Simulation summary

At the r2SCAN meta-GGA level, tetragonal MnFe8 (I4/mmm) shows an abs. cross section per particle volume (small sphere in water, 400–700 nm) of 13 μm²/μm³ and an abs. cross section per particle volume (small sphere in water, 700–1350 nm) of 4.4 μm²/μm³.
At the r2SCAN meta-GGA level, La3ZrPd12 (P4/mmm) shows an abs. cross section per particle volume (small sphere in water, 400–700 nm) of 8.9 μm²/μm³ and an abs. cross section per particle volume (small sphere in water, 700–1350 nm) of 4.0 μm²/μm³.
According to r2SCAN meta-GGA, rhombohedral RuRh2PtGa4 (R-3m) has an abs. cross section per particle volume (small sphere in water, 400–700 nm) of 16 μm²/μm³ and an abs. cross section per particle volume (small sphere in water, 700–1350 nm) of 6.1 μm²/μm³.
At the r2SCAN meta-GGA level, hexagonal Hf4InC2Bi (P-6m2) shows an abs. cross section per particle volume (small sphere in water, 400–700 nm) of 18 μm²/μm³ and an abs. cross section per particle volume (small sphere in water, 700–1350 nm) of 5.4 μm²/μm³.
According to r2SCAN meta-GGA, tetragonal Y2MgIr4Ga3 (P-4m2) has an abs. cross section per particle volume (small sphere in water, 400–700 nm) of 13 μm²/μm³ and an abs. cross section per particle volume (small sphere in water, 700–1350 nm) of 5.3 μm²/μm³.
At the r2SCAN meta-GGA level, monoclinic Mg2Rh3Ir3B4 (Pm) shows an abs. cross section per particle volume (small sphere in water, 400–700 nm) of 15 μm²/μm³ and an abs. cross section per particle volume (small sphere in water, 700–1350 nm) of 7.2 μm²/μm³.
At the r2SCAN meta-GGA level, tetragonal Nb2ZnIn (I4/mmm) shows an abs. cross section per particle volume (small sphere in water, 400–700 nm) of 12 μm²/μm³ and an abs. cross section per particle volume (small sphere in water, 700–1350 nm) of 6.1 μm²/μm³.
According to r²SCAN+rVV10, trigonal InHfS2 (P3m1) has an abs. cross section per particle volume (small sphere in water, 400–700 nm) of 20 μm²/μm³ and an abs. cross section per particle volume (small sphere in water, 700–1350 nm) of 8.5 μm²/μm³.
According to r2SCAN meta-GGA, La2Ni3Si (Fmmm) has an abs. cross section per particle volume (small sphere in water, 400–700 nm) of 18 μm²/μm³ and an abs. cross section per particle volume (small sphere in water, 700–1350 nm) of 4.3 μm²/μm³.
At the r2SCAN meta-GGA level, orthorhombic AcMg2Ag (Cmcm) shows an abs. cross section per particle volume (small sphere in water, 400–700 nm) of 17 μm²/μm³ and an abs. cross section per particle volume (small sphere in water, 700–1350 nm) of 4.4 μm²/μm³.
According to r2SCAN meta-GGA, Ta3Nb5 (P4/mmm) has an abs. cross section per particle volume (small sphere in water, 400–700 nm) of 15 μm²/μm³ and an abs. cross section per particle volume (small sphere in water, 700–1350 nm) of 4.4 μm²/μm³.
At the r2SCAN meta-GGA level, hexagonal LaNi2Au3 (P6/mmm) shows an abs. cross section per particle volume (small sphere in water, 400–700 nm) of 18 μm²/μm³ and an abs. cross section per particle volume (small sphere in water, 700–1350 nm) of 4.3 μm²/μm³.
According to r2SCAN meta-GGA, tetragonal Sc5Cu4Au (P4/mmm) has an abs. cross section per particle volume (small sphere in water, 400–700 nm) of 27 μm²/μm³ and an abs. cross section per particle volume (small sphere in water, 700–1350 nm) of 8.7 μm²/μm³.
At the r²SCAN+rVV10 level, orthorhombic Eu3In2P4 (Pnnm) shows an abs. cross section per particle volume (small sphere in water, 400–700 nm) of 5.7 μm²/μm³ and an abs. cross section per particle volume (small sphere in water, 700–1350 nm) of 5.2 μm²/μm³.
At the r2SCAN meta-GGA level, orthorhombic RuIrGe2 (Pmc2_1) shows an abs. cross section per particle volume (small sphere in water, 400–700 nm) of 9.3 μm²/μm³ and an abs. cross section per particle volume (small sphere in water, 700–1350 nm) of 4.3 μm²/μm³.
According to r2SCAN meta-GGA, CuInGa (F-43m) has an abs. cross section per particle volume (small sphere in water, 400–700 nm) of 6.9 μm²/μm³ and an abs. cross section per particle volume (small sphere in water, 700–1350 nm) of 3.9 μm²/μm³.
According to r2SCAN meta-GGA, tetragonal ordered BaMg0.5Zn0.5 (P4/mmm) has an abs. cross section per particle volume (small sphere in water, 400–700 nm) of 32 μm²/μm³ and an abs. cross section per particle volume (small sphere in water, 700–1350 nm) of 9.9 μm²/μm³.
According to r2SCAN meta-GGA, rhombohedral NaYbSe2 (R-3m) has an abs. cross section per particle volume (small sphere in water, 400–700 nm) of 2.6 μm²/μm³ and an abs. cross section per particle volume (small sphere in water, 700–1350 nm) of 10 μm²/μm³.
According to r2SCAN meta-GGA, orthorhombic CaNi2Al3 (Cmcm) has an abs. cross section per particle volume (small sphere in water, 400–700 nm) of 17 μm²/μm³ and an abs. cross section per particle volume (small sphere in water, 700–1350 nm) of 7.6 μm²/μm³.
At the r2SCAN meta-GGA level, Sc2RuCu (P4/mmm) shows an abs. cross section per particle volume (small sphere in water, 400–700 nm) of 18 μm²/μm³ and an abs. cross section per particle volume (small sphere in water, 700–1350 nm) of 6.2 μm²/μm³.
At the r²SCAN+rVV10 level, BaAg2Bi2 (I4/mmm) shows an abs. cross section per particle volume (small sphere in water, 400–700 nm) of 14 μm²/μm³ and an abs. cross section per particle volume (small sphere in water, 700–1350 nm) of 5.7 μm²/μm³.
At the r2SCAN meta-GGA level, orthorhombic WMoCo (Fddd) shows an abs. cross section per particle volume (small sphere in water, 400–700 nm) of 8.4 μm²/μm³ and an abs. cross section per particle volume (small sphere in water, 700–1350 nm) of 3.0 μm²/μm³.
According to r2SCAN meta-GGA, monoclinic Mg8AgAu2 (C2/m) has an abs. cross section per particle volume (small sphere in water, 400–700 nm) of 10 μm²/μm³ and an abs. cross section per particle volume (small sphere in water, 700–1350 nm) of 2.1 μm²/μm³.
According to r2SCAN meta-GGA, orthorhombic BaPdPtGa3 (Cmcm) has an abs. cross section per particle volume (small sphere in water, 400–700 nm) of 19 μm²/μm³ and an abs. cross section per particle volume (small sphere in water, 700–1350 nm) of 5.7 μm²/μm³.
At the r2SCAN meta-GGA level, hexagonal CaMg2Zn6 (P6/mmm) shows an abs. cross section per particle volume (small sphere in water, 400–700 nm) of 12 μm²/μm³ and an abs. cross section per particle volume (small sphere in water, 700–1350 nm) of 1.9 μm²/μm³.
According to r²SCAN+rVV10, orthorhombic La3SnS2 (Immm) has an abs. cross section per particle volume (small sphere in water, 400–700 nm) of 19 μm²/μm³ and an abs. cross section per particle volume (small sphere in water, 700–1350 nm) of 10 μm²/μm³.
According to r2SCAN meta-GGA, tetragonal ScHfIrGa (P4mm) has an abs. cross section per particle volume (small sphere in water, 400–700 nm) of 15 μm²/μm³ and an abs. cross section per particle volume (small sphere in water, 700–1350 nm) of 4.8 μm²/μm³.
At the r2SCAN meta-GGA level, rhombohedral La2Pd2Zn15 (R-3m) shows an abs. cross section per particle volume (small sphere in water, 400–700 nm) of 17 μm²/μm³ and an abs. cross section per particle volume (small sphere in water, 700–1350 nm) of 3.7 μm²/μm³.
According to r2SCAN meta-GGA, orthorhombic Y4Ge2C (Cmce) has an abs. cross section per particle volume (small sphere in water, 400–700 nm) of 15 μm²/μm³ and an abs. cross section per particle volume (small sphere in water, 700–1350 nm) of 4.9 μm²/μm³.
According to r2SCAN meta-GGA, tetragonal CaScSn (P4/nmm) has an abs. cross section per particle volume (small sphere in water, 400–700 nm) of 16 μm²/μm³ and an abs. cross section per particle volume (small sphere in water, 700–1350 nm) of 3.4 μm²/μm³.
At the r2SCAN meta-GGA level, tetragonal Sr2MgPd3Al4 (P-4m2) shows an abs. cross section per particle volume (small sphere in water, 400–700 nm) of 39 μm²/μm³ and an abs. cross section per particle volume (small sphere in water, 700–1350 nm) of 3.3 μm²/μm³.
At the r2SCAN meta-GGA level, orthorhombic LaRhCu2 (Pmmn) shows an abs. cross section per particle volume (small sphere in water, 400–700 nm) of 15 μm²/μm³ and an abs. cross section per particle volume (small sphere in water, 700–1350 nm) of 6.1 μm²/μm³.